First-principles data

- Rh2AlInO8 [P-1, #2]: PBEsol volume 11 Å³/atom